First-principles data

Q: What does r2SCAN+rVV10 give for an isolated slab with 8 metal-atom layers built from bulk ferroelectric Pca21 ZrO₂ in the (011) orientation (polar axis: c, adsorbed HF: 1 per face, cell area: 38 Å²) (remark: not checked against measurements; it may have no barrier to the lower form; only metastable)?
A: The mean Bader charge of the cations in cation layer 1 from the face the polarization points toward is 2.65 e, the mean Bader charge of the cations in cation layer 2 from the face the polarization points toward is 2.68 e, the mean Bader charge of the cations in cation layer 3 from the face the polarization points toward is 2.67 e, the mean Bader charge of the cations in cation layer 4 from the face the polarization points toward is 2.68 e, the mean Bader charge of the cations in cation layer 5 from the face the polarization points toward is 2.68 e and the mean Bader charge of the cations in cation layer 6 from the face the polarization points toward is 2.68 e.

Q: What does B2GP-PLYP-D3(BJ)//ωB97X-D3(BJ) give for the gas-phase dissociative ionization e⁻ + IrO4 → IrO3 + O⁺ + 2 e⁻ (remark: not checked against measurements; the double hybrid and the other functionals disagree; spin-contaminated)?
A: The thermochemical threshold Eth(0 K) is 17.42 eV.

Task: estimate the ωB97X-D3(BJ) result for gaseous In(allyl)⁻ (doublet, anion of: (allyl)indium).
Answer: charge on the In atom from Hirshfeld population analysis (HPA) -0.39 e, net Hirshfeld charge on the allyl ligand -0.61 e, Hirshfeld spin on In 0.88 and Hirshfeld spin population on the allyl ligand 0.12

Task: estimate the scalar-relativistic Hartree-Fock result for a pair of neutral Al and Ar atoms in vacuum (most stable electronic state found, E = 0 for the dissociated atoms) (remark: not checked against measurements).
Answer: interatomic potential energy U(r) at r = 0.9 Å 108.6 eV, interatomic potential energy U(r) at r = 1 Å 77.09 eV, interatomic potential energy U(r) at r = 1.1 Å 53.77 eV, interatomic potential energy U(r) at r = 1.2 Å 36.86 eV, interatomic potential energy U(r) at r = 1.3 Å 25.13 eV and interatomic potential energy U(r) at r = 1.4 Å 17.20 eV